Computed values

When an atomically thin sheet of Ge$_{2}$AsP (space group Cm, no. 8) (2-layer slab) is calculated with MACE-MPA-0+D3(BJ) (machine-learned potential), the cleavage energy is 0.55 J m-2. We ran PET-OMat-S+D3(BJ) (machine-learned potential) on an atomically thin sheet of In$_{2}$SeS (space group R3m, no. 160) (4-layer slab) and found that its cleavage energy is 0.31 J m-2. When an atomically thin sheet of PbSnSe$_{2}$Te (space group R3m, no. 160) (1L) is calculated with r2SCAN+rVV10, the cleavage energy is 0.38 J m-2. When an atomically thin sheet of 4H-GaSe (1L) is calculated with DFT (LDA), the cleavage energy is 0.15 J m-2. We ran PET-MAD-S 1.6+D3(BJ) (machine-learned potential) on a sheet of PbSiCS (space group R3m) (1 layer) and found that its cleavage energy is 0.27 J m-2. We ran PBE+D3(BJ) on a sheet of Mo4Se5S3 (space group Cm) (2 layers) and found that its cleavage energy is 0.55 J m-2. We ran PET-MAD-S 1.6+D3(BJ) (machine-learned potential) on an atomically thin sheet of hafnium tin selenide (HfSnSe$_{4}$) (space group C2/m, no. 12) (1L) and found that its cleavage energy is 0.31 J m-2. We ran PBE+D3(BJ) on an atomically thin sheet of HfSeTe (space group P3m1, no. 156) (2-layer slab) and found that its cleavage energy is 0.48 J m-2.